Calculated properties

Q: What does BEEF-vdW give for a neutral Cu-on-Fe antisite in LaFe4Cu3O12 (Im-3) (40-atom cell) (remark: doubtful: the run may have ended in a false, metastable or unconverged electronic or spin state)?
A: The spin polarization near the Fermi level is -21.70 % and the M_tot per cell is 19.27 Bohr magnetons.

Q: What does PBEsol give for the (10-10) surface of ZrCoC (P-62m) (5.1 Å film) (remark: doubtful)?
A: The spin polarization near the Fermi level is 6.82 %.

Task: estimate the r2SCAN result for Si-site Au (AuSi) (site 2 of 3) in Fe11 Si5 (Pm-3m) (1 in every 10 substituted) (remark: doubtful: the cells may be in different spin or electronic states, so their differences needn't come from the stated change).
Answer: spin polarization near the Fermi level -40.51 % and M_tot per cell 45.77 Bohr magnetons

Q: What does BEEF-vdW give for Cu substituting for Co in Co2ZnGe (P4/mmm) (1 in 16)?
A: The spin polarization near the Fermi level is 11.58 %, the M_tot per cell is 4.707 Bohr magnetons and the largest atomic spin magnetic moment is 0.454 Bohr magnetons.

Q: What does r2SCAN give for neutral antisite Ir on the Cr sublattice (IrCr) in Cr1 Ir1 Ti2 (P4/mmm) (32-atom supercell)?
A: The spin polarization near the Fermi level is -60.71 % and the largest atomic spin magnetic moment is 1.512 Bohr magnetons.

Q: What does r2SCAN give for a neutral O vacancy defect (VO) in Ac1 Co1 O6 Os1 (P312) (27-atom supercell) (remark: doubtful: the cells may be in different spin or electronic states, so their differences needn't come from the stated change)?
A: The spin polarization near the Fermi level is 7.45 % and the M_tot per cell is 2.137 Bohr magnetons.

Task: estimate the mBEEF result for a neutral Nb vacancy defect (Va_Nb) in Nb1 O4 V1 (Pmma) (24-atom supercell).
Answer: spin polarization near the Fermi level 98.80 %, M_tot per cell 3 Bohr magnetons and largest atomic spin magnetic moment 1.111 Bohr magnetons

Q: What does mBEEF give for a neutral Rh vacancy defect (VRh) (4-fold site) in B2 Fe1 Rh5 Ti2 (P4/mbm) (40-atom supercell) (remark: doubtful)?
A: The spin polarization near the Fermi level is -10.75 % and the M_tot per cell is 19.41 Bohr magnetons.

Task: estimate the PBEsol result for the (11-20) surface plane of Cd2 Dy1 (P6/mmm) (film thickness 4.9 Å).
Answer: spin polarization near the Fermi level -55.40 % and largest atomic spin magnetic moment 4.665 Bohr magnetons

Task: estimate the r2SCAN+rVV10 result for the (100) surface plane of Sb1 Si1 V1 (P4/nmm) (film thickness 5.3 Å).
Answer: spin polarization near the Fermi level -64.48 % and largest atomic spin magnetic moment 1.893 Bohr magnetons

Task: estimate the PBEsol result for the (100) surface plane of Ca1 Mn1 Ru1 Si2 (I-4m2) (film thickness 6.0 Å) (remark: doubtful).
Answer: spin polarization near the Fermi level -19.15 %

Task: estimate the r2SCAN+D3(BJ) result for Al2 Bi1 O6 Ti1 (R3).
Answer: spin polarization near the Fermi level 99.92 % and largest atomic spin magnetic moment 0.789 Bohr magnetons

Q: What does PBEsol give for the (101) surface plane of Ni3 Pt2 (I4/mmm) (film thickness 5.3 Å)?
A: The spin polarization near the Fermi level is -55.99 % and the largest atomic spin magnetic moment is 0.806 Bohr magnetons.

Q: What does r2SCAN+rVV10 give for a neutral Cs vacancy defect (VCs) in cubic perovskite CsFeF₃ (35-atom supercell)?
A: The spin polarization near the Fermi level is -100 %, the M_tot per cell is 29 Bohr magnetons and the largest atomic spin magnetic moment is 3.925 Bohr magnetons.

Task: estimate the HSEsol result for a (001) slab of Co2 Ni1 (parent-cubic {100} orientation, with a thickness of about 10 Å) (remark: doubtful).
Answer: spin polarization near the Fermi level -15.26 %

Task: estimate the HSE06 result for the (100) surface of EuCuGa3 (I4mm) (4.2 Å film) (remark: not the ground state).
Answer: spin polarization near the Fermi level -25.71 % and largest atomic spin magnetic moment 7.018 Bohr magnetons